Calculated properties

According to r2SCAN+rVV10//rev-vdW-DF2, the reaction AlCl3* → AlCl2* + Cl* on Al-terminated γ-TiAl(110) precovered with 4.4 N(CH3)2 per nm² (1.37 nm² cell) (remark: the same calculation in rev-vdW-DF2 missed its lab check on clean surfaces' barriers; the saddle has no imaginary mode on a rigid slab; the layer rearranges into a higher form than its reference, and a lower one may exist; any barrier to entering the layer is left out; the slab's lower magnetic state isn't used) has an apparent activation energy relative to the gas-phase reactant of -0.84 eV.
According to rev-vdW-DF2, the reaction Ir(EtCp)(chd)* → Ir(cyclo[C(CH2CH2)CHCHCHCH])(chd)* + H* on Ir(100) (chd: 1,3-cyclohexadiene) (remark: this method missed its lab check) has an apparent activation energy relative to the gas-phase reactant of -1.04 eV.
At the RPBE//rev-vdW-DF2 level, the reaction SiH3CH3* → SiH2CH3* + H* on Si-terminated IrSi(011) (axes b < a < c) precovered with 4.4 PF3 per nm² (1.57 nm² cell) (remark: any barrier to entering the layer is left out) shows an apparent activation energy relative to the gas-phase reactant of 0.99 eV.
At the optB88-vdW//rev-vdW-DF2 level, the reaction Ru(hfac)2(CO)2* → Ru(hfac)(CO)2* + hfac* on Ru(0001) precovered with 3.8 NH per nm² (1.59 nm² cell, hfac: hexafluoroacetylacetonate) (remark: the same calculation in rev-vdW-DF2 missed its lab check on clean surfaces' barriers; any barrier to entering the layer is left out; DFT didn't follow the whole path) shows an apparent activation energy relative to the gas-phase reactant of -2.19 eV.
According to RPBE//rev-vdW-DF2, the reaction Rh(acac)(cod)* → Rh(cod)* + acac* on Rh(111) precovered with 2.5 CH3 per nm² (1.57 nm² cell, acac: acetylacetonate, cod: 1,5-cyclooctadiene) (remark: the layer rearranges into a higher form than its reference, and a lower one may exist; the search may have missed a lower arrangement of the layer; any barrier to entering the layer is left out; DFT didn't follow the whole path) has an apparent activation energy relative to the gas-phase reactant of 0.76 eV.
At the r2SCAN+rVV10//rev-vdW-DF2 level, the reaction SiH3N(CH3)2* → N(CH3)2* + SiH3* on Si-terminated PtSi(011) (axes b < a < c) precovered with 5.1 F per nm² (1.58 nm² cell) (remark: the same calculation in rev-vdW-DF2 missed its lab check on clean surfaces' barriers; the surface itself rearranges; the layer rearranges into a higher form than its reference, and a lower one may exist; any barrier to entering the layer is left out) shows an apparent activation energy relative to the gas-phase reactant of 0.10 eV.
According to optB88-vdW//rev-vdW-DF2, the elementary step MoOCl4* → MoOCl3* + Cl* on CH3-covered Mo(321) with 7.2 preadsorbed CH3 per nm² (lateral cell area: 1.11 nm²) (remark: the same calculation in rev-vdW-DF2 missed its lab check on clean surfaces' barriers; the saddle has no imaginary mode on a rigid slab; the layer rearranges into a higher form than its reference, and a lower one may exist; the search may have missed a lower arrangement of the layer; any barrier to entering the layer is left out) has an apparent activation energy relative to the gas-phase reactant of -2.76 eV.
According to optB88-vdW//rev-vdW-DF2, the reaction SiH3N(CH3)2* → N(CH3)2* + SiH3* on Si-terminated MnP-type RhSi(011) (axes b < a < c) precovered with 7.6 Cl per nm² (1.58 nm² cell) (remark: the same calculation in rev-vdW-DF2 missed its lab check on clean surfaces' barriers; any barrier to entering the layer is left out) has an apparent activation energy relative to the gas-phase reactant of -0.33 eV.
According to rev-vdW-DF2, Ni(CH2CHCH2)2* → Ni(CH2CHCH2)(CH2CCH2)* + H* over Ni-terminated δ-Ni2Si(100) (axes b < a < c) in the presence of 13.4 Si per nm² (lateral cell area: 1.05 nm²) (remark: this method missed its lab check on clean surfaces' barriers; the barrier may be far too high, as the path may not begin at the reactant's lowest pose; the surface itself rearranges; DFT didn't follow the whole path) has an apparent activation energy relative to the gas-phase reactant of -1.31 eV.
At the r2SCAN+rVV10//rev-vdW-DF2 level, the reaction TaI5* → TaI4* + I* on Si-terminated TaSi2(10-12) precovered with 11.8 Si per nm² (1.53 nm² cell) (remark: the same calculation in rev-vdW-DF2 missed its lab check on clean surfaces' barriers; the saddle has no imaginary mode on a rigid slab) shows an apparent activation energy relative to the gas-phase reactant of -2.11 eV.
According to optB88-vdW//rev-vdW-DF2, the reaction SiHCl3* → SiHCl2* + Cl* on Si-terminated tetragonal WSi2(112) precovered with 9.6 CO per nm² (1.24 nm² cell) (remark: the same calculation in rev-vdW-DF2 missed its lab check on clean surfaces' barriers; the layer has a lower arrangement that the search missed; the surface itself rearranges; counts from the reactant's rearranged layer; the top may be too high, as its layer is in a higher form than the reactant's; the search may have missed a lower arrangement of the layer; may include a further rebuilding of the surface; the layer is metastable) has an apparent activation energy relative to the gas-phase reactant of 0.48 eV.
At the rev-vdW-DF2 level, the reaction SiH3N(CH3)2* → N(CH3)2* + SiH3* on Si-terminated tetragonal MoSi2(112) precovered with 6.5 Br per nm² (1.24 nm² cell) (remark: this method missed its lab check on clean surfaces' barriers; the layer has a lower arrangement that the search missed; the barrier may be too high, as the path starts above the reactants' lowest state; the surface itself rearranges) shows an apparent activation energy relative to the gas-phase reactant of 1.37 eV and a coverage-induced shift of the transition-state energy from its clean-surface value, both relative to the gas phase of 2.20 eV.
According to r2SCAN+rVV10//rev-vdW-DF2, HI* → H* + I* on IrAl(110) (Al/Ir-terminated) with 4.9 I/nm² preadsorbed (lateral cell area: 1.02 nm²) (remark: the same calculation in rev-vdW-DF2 missed its lab check on clean surfaces' barriers; any barrier to entering the layer is left out) has an apparent activation energy relative to the gas-phase reactant of -0.44 eV.
At the RPBE//rev-vdW-DF2 level, the reaction SiH2I2* → SiHI2* + H* on Si-terminated CoSi2(111) precovered with 3.4 (EtCp) per nm² (1.49 nm² cell) (remark: the layer has a lower arrangement that the search missed; the barrier may be too low, as DFT didn't follow the whole path) shows an apparent activation energy relative to the gas-phase reactant of 2.61 eV.
According to rev-vdW-DF2, SiH2I2* → SiHI2* + H* on Ru/Si-terminated CsCl-type RuSi(110) with 12.3 O/nm² preadsorbed (lateral cell area: 0.97 nm²) (remark: this method missed its lab check on clean surfaces' barriers; the layer has a lower arrangement that the search missed; the surface itself rearranges; counts from the reactant's rearranged layer; the search may have missed a lower arrangement of the layer; may include a further rebuilding of the surface) has an apparent activation energy relative to the gas-phase reactant of 0.34 eV.
According to optB88-vdW//rev-vdW-DF2, the reaction Cu(hfac)(cod)* → Cu(CF3C(O)CC(CF3)O)(cod)* + H* on Al-terminated θ-CuAl2(001) precovered with 3.8 CH3 per nm² (1.83 nm² cell, cod: 1,5-cyclooctadiene, hfac: hexafluoroacetylacetonate) (remark: the same calculation in rev-vdW-DF2 missed its lab check on clean surfaces' barriers; the surface itself rearranges; the search may have missed a lower arrangement of the layer) has an apparent activation energy relative to the gas-phase reactant of -1.18 eV.
According to r2SCAN+rVV10//rev-vdW-DF2, the Co(CO)3(NO)* → Co(CO)3* + NO* step on a mixed Al/Co-terminated CoAl(110) slab carrying 3.3 co-adsorbed C2H5 per nm² (lateral cell area: 0.91 nm²) (remark: the same calculation in rev-vdW-DF2 missed its lab check on clean surfaces' barriers; the barrier may be too high, as the path starts above the reactants' lowest state; the energy of spin polarization is rev-vdW-DF2's; the program warned about an electronic state; the slab's lower magnetic state isn't used) has an apparent activation energy relative to the gas-phase reactant of -2.56 eV.
At the r2SCAN+rVV10//rev-vdW-DF2 level, H loss from AlH(CH3)2* to give Al(CH3)2* and H* on the Al-terminated (110) facet of Al3Ti already carrying 6.4 I adatoms per nm² (lateral cell area: 1.4 nm²) (remark: the same calculation in rev-vdW-DF2 missed its lab check on clean surfaces' barriers; the layer has a lower arrangement that the search missed; the barrier may be far too high, as the path may not begin at the reactant's lowest pose; counts from the reactant's rearranged layer; the top may be too high, as its layer is in a higher form than the reactant's; any barrier to entering the layer is left out) shows an apparent activation energy relative to the gas-phase reactant of -0.83 eV.
According to optB88-vdW//rev-vdW-DF2, the reaction Ni(EtCp)2* → Ni(EtCp)* + (EtCp)* on Ni/Si-terminated NiSi(111) precovered with 3.9 I per nm² (lateral cell area: 1.54 nm²) (remark: the same calculation in rev-vdW-DF2 missed its lab check on clean surfaces' barriers; the barrier may be too high, as the path starts above the reactants' lowest state; any barrier to entering the layer is left out) has an apparent activation energy relative to the gas-phase reactant of -0.54 eV.
According to optB88-vdW//rev-vdW-DF2, the decomposition of TiCl4* into TiCl3* and Cl* over Si-terminated C54 TiSi2(111) with CH3 preadsorbed at 8.8 × 10¹⁴ cm⁻² (lateral cell area: 1.36 nm²) (remark: the same calculation in rev-vdW-DF2 missed its lab check on clean surfaces' barriers; the surface itself rearranges; may include a further rebuilding of the surface) has an apparent activation energy relative to the gas-phase reactant of 0.97 eV.
According to RPBE//rev-vdW-DF2, the reaction Co(tmeda)Cl2* → CoCl2* + tmeda* on Co/Si-terminated CoSi(100) precovered with 14.1 Si per nm² (1.56 nm² cell, tmeda: tetramethylethylenediamine) (remark: the surface itself rearranges; a lower path, on which other bonds change too, may exist; only an estimate, as no saddle converged; further bonds break past the saddle) has an apparent activation energy relative to the gas-phase reactant of 0.28 eV.
According to RPBE//rev-vdW-DF2, the surface reaction Al(CH3)2Cl(ads) → Al(CH3)2(ads) + Cl(ads) on Al3Sc(111) (Al/Sc termination, Al precoverage 16.4 nm⁻²) (lateral cell area: 1.16 nm²) (remark: the surface itself rearranges) has an apparent activation energy relative to the gas-phase reactant of -0.27 eV.
At the rev-vdW-DF2 level, the reaction Al(C2H5)2(Cp)* → Al(C2H5)(Cp)* + C2H5* on Al/Ru-terminated RuAl(110) (remark: this method missed its lab check) shows an apparent activation energy relative to the gas-phase reactant of -3.15 eV.